Computed values

Formula, Space group, Case, Method, Remark, Result
CsSbF4, Pbam, "F vacancy, site 4g at 0.11 0.72 0", r2SCAN with HSE06 band edges, -, "PL FWHM (300 K, hole capture, initial charge 0) 0.91 eV"
AlO9V3, C2/c, substitutional Si impurity at the Al site (Si_Al), r2SCAN with HSE06 band edges, further charges may be stable, (+1/0) thermodynamic transition level above the valence band edge 3.04 eV; (+1/0) thermodynamic transition level below the conduction band edge 0.85 eV
Ba2V0.5Fe0.5O4, P21/c, random alloy, r2SCAN+U, -, atomic volume 17 Å3/atom
AlAsCdSe, R3m, substitutional N impurity at the Se site (NSe), HSE06, -, (0/-1) thermodynamic transition level above the valence band edge 0.07 eV; (0/-1) thermodynamic transition level below the conduction band edge 1.93 eV